formula; symmetry; case; method; remark; volume [Å³/atom]
InAl2N3; Cmc21; -; LDA; -; 12
tungsten ditelluride; R3m; -; vdW-DF-cx; -; 25
CoRuPd2Si2; P-4m2; -; HSE06; doubtful; 14
ordered Sn0.5Si0.5HfO4; Cmmm; -; PET-OMAD-S (machine-learned potential); -; 11
Fe2Sb; P4/nmm; -; PBEsol; -; 15
Hf2V2CN3; Cmmm; -; PBEsol; -; 10
ordered PbSe0.5Te0.5; Pmm2; +0.8% uniaxial strain along [010]; r2SCAN; -; 33
B2 cobalt aluminide; Pm-3m; +3% biaxial strain in the (111) plane; LDA; -; 11
NiCo2Sn2; P3m1; -; r2SCAN; -; 15
Zr3PdAl3Si2; P-62m; -; vdW-DF3-opt1; -; 17
Sc6N3S2O; C2/m; -; r2SCAN; -; 13
KAg3ZrSe4; P-43m; +1.6% uniaxial strain along [110]; AM05; -; 29
ordered Sn0.625Si0.375; Cm; -; HSE06; -; 29
Y6In2GaP3; C2/m; +0.5% biaxial strain in the (010) plane; HSE06; -; 26
TaCu3; P63/mmc; -; PBEsol; -; 13
YZr2Al6; P6/mmm; -; HSE06; -; 19
YZnGa; P63mc; at 8 GPa; MS-B86bl; -; 18
ordered ZnSn0.5Si0.5O3; R3; +2.4% biaxial strain in the (11-20) plane; r2SCAN; -; 10
ordered In0.5Ga0.5As0.5Sb0.5; P-4m2; -; PET-OMat-S (machine-learned potential); -; 30
BaZnGeSi2; I-4m2; -; PET-MAD-S 1.6 (machine-learned potential); -; 21
ordered Cd0.125Mg0.875S0.625Se0.375; P3m1; -; PET-OMat-S (machine-learned potential); -; 25
Lu2BiSbO6; R3; +1% biaxial strain in the (0001) plane; MS-B86bl; doubtful; 18
ordered CdS0.8Se0.2; R3m; at 6 GPa; r2SCAN; -; 24
GaAlTe2Se; Cc; -; r2SCANh+SOC; -; 30
ScRhNi2; P4/mmm; -; LDA; doubtful; 13
CaAg2Sn3; P6/mmm; -; BLYP; -; 29
MgCuZnCdSe4; I-4; at 6 GPa; PBEsol; -; 22
NaBaAgSnTe2S2; C2; -; PET-OMAD-S (machine-learned potential); -; 29
CaLaAuGa; F-43m; -; SCAN; -; 25
NaCd2GaS4; I-42m; -; PET-MAD-S 1.6 (machine-learned potential); -; 24
ordered AuSn0.25Ge0.75As; P1; -; r2SCAN; -; 23
CdZn2In2O6; R3m; at 10 GPa; N12; -; 13